First-principles data

crystal  symmetry  system  theory  remark  result  measured
tetragonal Fe₂PtAgNi₄  P4/mmm  -  r²SCAN  -  density of states within about 0.2 eV of the Fermi level 0.535 states/eV per atom; spin polarisation near the Fermi level -51.33 %; largest spin moment on one atom 3.342 μB; orbital moment of the most magnetic element 0.064 μB  -
orthorhombic Ga₄AlInN₆  Cmmm  +0.8% uniaxial strain along [001]  HISS  -  computed smallest direct gap 3.547 eV; energy relative to the unstrained cell 0.503 meV/atom; uniaxial stress, positive in tension 2.043 GPa  -
Ag4TeSe2  P1  -  HSE  doubtful  computed smallest direct gap 0.902 eV  -
LaRuAuGa2  P4/nmm  -  rVV10  -  density of states within about 0.2 eV of the Fermi level 0.803 states/eV per atom  -
orthorhombic Ga₅N₃Se₃  Pmm2  -  PET-MAD-S 1.6 (machine-learned potential)  -  bulk modulus 97 GPa  -
monoclinic BiSbTe₂O₇  C2/m  -  HSE  -  energy relative to the C2 order 1.817 meV/atom  -
YMgAsO  P4/nmm  -  MACE-MPA-0 (machine-learned potential)  -  shear modulus (Hill average) 32.25 GPa; Young's modulus (Hill average) 84.81 GPa; elastic constant C11 143.9 GPa; elastic constant C12 57.97 GPa; elastic constant C13 44.92 GPa; elastic constant C33 112.4 GPa  -
monoclinic Pb₃Te₂Br₂  C2/m  +1.5% biaxial strain in the (001) plane, other dimensions held  r²SCAN  -  mean distance to the nearest neighbour 3.083 Å; shortest distance from Pb to its first shell of neighbours 3.058 Å; longest distance from Pb to its first shell of neighbours 3.365 Å  -
trigonal MoPd₃Si₅  P3m1  -  r²SCAN  -  density of states within about 0.2 eV of the Fermi level 0.431 states/eV per atom; shear modulus (Hill average) 26.10 GPa; Young's modulus (Hill average) 73.82 GPa; elastic constant C11 176.9 GPa; elastic constant C12 119.8 GPa; elastic constant C13 125.7 GPa  -
rhombohedral LaInS₂  R3̄m  -  DFT-LDA  -  volume 26.7 Å³/atom  -
trigonal YbAg₂P₂  P3̄m1  -  DFT-LDA  -  density of states within about 0.2 eV of the Fermi level 0.749 states/eV per atom  -
orthorhombic LaNi₄Si  Cmmm  -  r²SCAN  doubtful: it includes the strain energy of another functional's geometry  formation energy -0.52 eV/atom  -
tetragonal Ca₂MnMoO₆  I4/m  -  MS0  doubtful  density of states within about 0.2 eV of the Fermi level 0.286 states/eV per atom; spin polarisation near the Fermi level -89.94 %; largest spin moment on one atom 2.068 μB  -
tetragonal Pb₂SnZnSe₄  P4/mmm  -  PET-MAD-S 1.6 (machine-learned potential)  -  volume 26.9 Å³/atom  -
CaO  Pm-3m  at 4 GPa  HSE  -  computed smallest direct gap 4.836 eV; hole mass (harmonic mean over directions) 0.708 m_e  CaO (NaCl type, Fm-3m) at ambient pressure: smallest direct gap 6.88 eV (single crystal, 2 K, direct gap at X point)
trigonal Ni₈AuInSn₂  P3m1  at 8 GPa  r2SCAN+SOC  -  volume 12.8 Å³/atom  -